DFT results

| compound | symmetry | system | functional | remark | defect formation energy [eV] |
|---|---|---|---|---|---|
| Cs5 Cu1 Sb2 | R-3m | neutral antimony-site vacancy (VSb), 32-atom cell, from the pure elements | r2SCAN | - | 3.84 |
| Ge1 In2 Ni1 O6 | R3 | neutral germanium on the nickel site (GeNi), 40-atom cell, from the pure elements | HSE06 | - | 2.63 |
| Nb5 Ta2 | I4/mmm | neutral niobium-site vacancy (VNb) (site 3 of 3), 35-atom cell, Nb-rich | r2SCAN+SOC | - | 2.92 |
| MgSc3N | P1 | neutral Sc vacancy (site 2 of 6), 30-atom cell, from the pure elements | r2SCAN | - | 3.07 |
| B1 In1 Ni1 Rh2 | P4/mmm | neutral indium-site vacancy (VIn), 30-atom cell, from the pure elements | r2SCAN | - | 3.88 |
| YPdGa2 | Cmcm | neutral Y-on-Pd antisite, 32-atom cell, from the pure elements | r2SCAN | - | 2.92 |
| Co1 S2 Ti6 | P31m | neutral titanium-site vacancy (VTi) (12-fold site), 27-atom cell, from the pure elements | r2SCAN+rVV10 | - | 2.22 |
| Ni1 Rh3 | I4/mmm | neutral rhodium-site vacancy (VRh) (site 1 of 2), 32-atom cell, Rh-rich | PBEsol | - | 2.32 |
| Ge6 Ru7 Zr4 | Im-3m | neutral ruthenium on the germanium site (RuGe), 34-atom cell, from the pure elements | PET-OMat-S (machine-learned potential) | - | 1.43 |
| Cd5 Se6 Zn1 | P3m1 | neutral zinc on the selenium site (ZnSe) (site 5 of 6), 36-atom cell, from the pure elements | r2SCAN | - | 4.28 |
| MgSe2 | Pnnm | neutral Mg interstitial, 24-atom cell, Se-rich | r2SCAN+D3(BJ) | - | 2.53 |
| Ag2 Al1 Sc4 Zn1 | R-3m | neutral silver on the zinc site (AgZn), 32-atom cell, from the pure elements | LDA | doubtful: it includes the strain energy of another functional's geometry | -0.06 |